DFT results

## ScSBr in Pmmn, gap: G0W0, wavelength: 589, thickness: 500
r2SCAN results
calculated E_P at the smallest direct gap: 0.00 eV

## Rb3TaSe4 in Pnma
r²SCAN+rVV10 results
calculated E_P at the smallest direct gap: 0.00 eV

## MgInCl₃ in No. 62, gap: G0W0, wavelength: 230, thickness: 500
r²SCAN+rVV10 results
calculated E_P at the smallest direct gap: 1.44 eV

## Sr₂AsH in No. 166
r2SCAN results
calculated E_P at the smallest direct gap: 0.05 eV
calculated absorption onset relative to the band gap: 0.51 eV

## Si2P4O3F2 in P21, gap: G0W0, wavelength: 589, thickness: 500
r²SCAN+rVV10 results
calculated E_P at the smallest direct gap: 2.42 eV

## ZrSn in No. 216
r²SCAN+rVV10 results
calculated E_P at the smallest direct gap: 0.00 eV

## KSnAs in No. 186
r²SCAN+rVV10 results
calculated E_P at the smallest direct gap: 1.99 eV
calculated absorption onset relative to the band gap: 0.41 eV

## NaIBr₂ in No. 166
r²SCAN+rVV10 results
calculated E_P at the smallest direct gap: 0.00 eV

## ordered Cs₀.₅Rb₀.₅Br₃ in No. 97
r2SCAN results
calculated E_P at the smallest direct gap: 3.07 eV

## Sr3GaSb3 in C2/m
r2SCAN results
calculated E_P at the smallest direct gap: 0.00 eV
calculated absorption onset relative to the band gap: 0.36 eV

## RbCuTiTe₃ in No. 52, gap: HSE06, wavelength: 589, thickness: 50
r2SCAN results
calculated E_P at the smallest direct gap: 0.30 eV

## Sn3O4 in P21/c
r²SCAN+rVV10 results
calculated E_P at the smallest direct gap: 0.00 eV

## CsBr2Cl in R3m
r²SCAN+rVV10 results
calculated E_P at the smallest direct gap: 0.02 eV

## double perovskite Ba2YSbO6 in Fm-3m
r2SCAN results
calculated E_P at the smallest direct gap: 0.00 eV

## GaAl₂AsSe₃ in No. 8
r²SCAN+rVV10 results
calculated E_P at the smallest direct gap: 0.04 eV

## Mg₂ZnP₂ in No. 156
r2SCAN results
calculated E_P at the smallest direct gap: 1.97 eV